Computed values

1. Co3 Si7 (space group Im-3m), substitutional Ga on the Si site (GaSi) (4-fold site), 1 out of 28: vdW-DF-cx (remark: doubtful: it includes the strain energy of another functional's geometry) energy of substitution -0.07 eV
2. WAs2 (space group C2/m), Li substituting for W, 1 in 12: AM05 (remark: doubtful: it includes the strain energy of another functional's geometry) energy of substitution -0.27 eV
3. Al2AsSb (space group R-3m), Sn substituting for Sb, 1 in 13: MS1 (remark: doubtful: it includes the strain energy of another functional's geometry) energy of substitution 0.21 eV
4. Ir4 La3 P4 (space group Immm), substitutional Au on the Ir site (AuIr) (4-fold site), 1 out of 12: DFT (PBEsol) energy of substitution 1.48 eV
5. Sc2S3 (space group Fddd), Sb substituting for Sc (site 1 of 2), 1 in 16: r2SCAN+D3(BJ) energy of substitution 5.23 eV
6. CsCl-type RhIn (space group Pm-3m), Al substituting for In, 1 in 16: r2SCAN meta-GGA energy of substitution -0.88 eV
7. C2 N4 Sr1 Zn1 (space group P21/m), substitutional Se on the N site (SeN) (site 2 of 3), 1 out of 16: DFT (PBEsol) energy of substitution 2.66 eV
8. S1 Te3 W2 (space group Pmn21), substitutional P on the S site (PS), 1 out of 4: vdW-DF3-opt1 (remark: doubtful: it includes the strain energy of another functional's geometry) energy of substitution 1.48 eV
9. Cd1 Pb2 S2 Se1 (space group I4/mmm), substitutional Al on the Pb site (AlPb), 1 out of 10: DFT-LDA (remark: doubtful: it includes the strain energy of another functional's geometry) energy of substitution -0.51 eV
10. In1 Li1 Se2 (space group I41/amd), substitutional Cl on the Se site (ClSe), 1 out of 16: r2SCAN+rVV10 energy of substitution -1.09 eV
11. tetragonal SiS2 (space group I-42d), Mn substituting for Si, 1 in 8: r2SCAN meta-GGA (remark: doubtful) energy of substitution 1.51 eV
12. Al1 Rh4 Ti1 Zn2 (space group P4/mmm), substitutional vanadium on the Ti site, 1 out of 4: DFT (PBEsol) energy of substitution 1.27 eV
13. As2 Ca2 Sr1 (space group P-3m1), substitutional Lu on the Ca site (LuCa), 1 out of 12: vdW-DF-cx (remark: doubtful: it includes the strain energy of another functional's geometry) energy of substitution 0.99 eV
14. VFe4AlSi2 (space group R-3m), Mo substituting for V, 1 in 4: MS-PBEl (remark: doubtful: it includes the strain energy of another functional's geometry) energy of substitution 2.18 eV
15. C1 Pb1 Y3 (space group Pm-3m), substitutional Ge on the Pb site (GePb), 1 out of 8: DFT (PBEsol) energy of substitution 0.16 eV
16. FeSi-type RuSi (space group P213), Tc substituting for Ru, 1 in 16: r2SCAN meta-GGA energy of substitution 0.36 eV